{"compound": "GaAlSb2", "space_group": "I-42d", "system": "temperature: 300, bands: hse06, carriers: electrons, doping: 19", "method": "AMSET without the carriers' screening of phonons (r²SCAN's bands fitted to HSE06's, with spin-orbit coupling)", "share of polar phonons in the pure crystal's scattering of electrons at 300 K [%]": 57, "rate at which polar phonons scatter electrons in the pure crystal at 300 K [per ps]": 5.1, "conductivity with 10¹⁹ electrons per cm³ at 300 K by AMSET [S/cm]": 730, "Seebeck coefficient with 10¹⁹ electrons per cm³ at 300 K by AMSET [μV/K]": -244}
{"compound": "hexagonal BiInS2", "space_group": "P63/mcm", "system": "gap: HSE06, wavelength: 200, period: 104, width: 31, height: 155", "method": "Meep, on r²SCAN+rVV10", "wire-grid extinction ratio at 200 nm [dB]": 26.1, "wire-grid transmittance at 200 nm [%]": 28}
{"compound": "triclinic Bi2Hg4TaO4F4", "space_group": "P-1", "method": "r²SCAN+rVV10", "volume [Å³ per atom]": 16.2}
{"compound": "tetragonal ZnAl2SnN4", "space_group": "I-42m", "method": "DFT-r2SCAN", "net moment [μB per atom]": 0.00}
{"compound": "hexagonal Hf2InP", "space_group": "P63/mmc", "method": "DFT-r2SCAN", "density [g/cm³]": 10.15, "energy above competing phases [meV/atom]": 20, "cohesive energy [eV/atom]": 5.49, "states at Fermi level [per eV per atom]": 0.29}
{"compound": "triclinic CsW2(NO2)F14(10-1) surface", "space_group": "P-1", "method": "r²SCAN+rVV10", "remark": "perhaps lowered by a distortion", "surface energy [J/m²]": 0.18}
{"compound": "Mn8FeGe7N16", "space_group": "P-4", "method": "DFT-r2SCAN", "density [g/cm³]": 5.47, "energy above competing phases [meV/atom]": 29, "cohesive energy [eV/atom]": 4.57, "states at Fermi level [per eV per atom]": 0.08}
{"compound": "trigonal Hf3C2N(01-14) surface", "space_group": "P-3m1", "method": "DFT-r2SCAN", "surface energy [J/m²]": 1.79}
{"compound": "monoclinic Tl8Cd3Zn9Te16", "space_group": "P2", "method": "DFT-r2SCAN", "calculated band gap [eV]": 1.54}
{"compound": "Mo2CuGa2Al3", "space_group": "P-4m2", "system": "gap: HSE06, wavelength: 365, period: 100, width: 30, height: 150", "method": "Meep, on r²SCAN", "wire-grid extinction ratio at 365 nm [dB]": 52.7, "wire-grid transmittance at 365 nm [%]": 59}
{"compound": "monoclinic CoTaRe2O5", "space_group": "Pm", "system": "gap: HSE06, wavelength: 365, period: 100, width: 30, height: 150", "method": "Meep, on r²SCAN+U", "wire-grid extinction ratio at 365 nm [dB]": 20.5, "wire-grid transmittance at 365 nm [%]": 66}
{"compound": "orthorhombic Mg2TaN3", "space_group": "Cmc21", "method": "DD-RSH-CAM with spin-orbit coupling", "calculated excess of the least direct gap over the band gap by DD-RSH-CAM [eV]": 0.17}
{"compound": "rhombohedral YTh3C2As2", "space_group": "R3m", "method": "DFT-r2SCAN", "volume [Å³ per atom]": 22.5}
{"compound": "monoclinic Ag2MgGeS4", "space_group": "Pc", "method": "DFT-HSE06", "calculated band gap [eV]": 2.57}
{"compound": "orthorhombic Ba7Ca2Mn5O20", "space_group": "Amm2", "method": "r²SCAN+U", "energy of formation [eV per atom]": -2.64}
{"compound": "rhombohedral SrW6Br6Cl8", "space_group": "R-3", "method": "DFT-r2SCAN", "energy of formation [eV per atom]": -1.04}
{"compound": "BeHfN2", "space_group": "P3m1", "method": "DD-RSH-CAM with spin-orbit coupling", "calculated excess of the least direct gap over the band gap by DD-RSH-CAM [eV]": 0.81}
{"compound": "tetragonal Sr4Bi2Te", "space_group": "I-42d", "method": "G0W0 from r²SCAN (with r²SCAN's spin-orbit coupling added)", "calculated least direct gap by G0W0 with spin-orbit coupling [eV]": 1.45, "calculated excess of the least direct gap over the band gap by G0W0 with spin-orbit coupling [eV]": 0.00}
{"compound": "monoclinic Mg2IrTcO6", "space_group": "P21/c", "system": "double counting: following, bands: r2scan, kelvin: 600", "method": "r²SCAN+DMFT at 600 K, paramagnetic, with an assumed rate for phonons", "resistivity at 600 K by DMFT [μΩ cm]": 319, "Seebeck coefficient at 600 K by DMFT [μV/K]": 32}
{"compound": "Mg4Zr15O34", "space_group": "P-1", "method": "DFT-r2SCAN", "energy of formation [eV per atom]": -3.57}
{"compound": "trigonal SrGa2TiN4", "space_group": "P3121", "method": "DFT-r2SCAN", "net moment [μB per atom]": 0.00}
{"compound": "tetragonal aluminum vanadate", "space_group": "I41md", "method": "DFT-HSE06", "calculated band gap [eV]": 2.12}
{"compound": "monoclinic LaNdO2(O2)", "space_group": "Cm", "method": "Slack's formula on r²SCAN's elastic constants", "lattice thermal conductivity at 300 K by Slack's formula [W/(m K)]": 8.1}
{"compound": "cubic TiIr2Zn", "space_group": "Fm-3m", "method": "r²SCAN, with independent particles", "film's extinction coefficient k at 193 nm": 2.39, "film's refractive index n at 193 nm": 1.26, "thickness for an optical density of 3 at 193 nm [nm]": 46}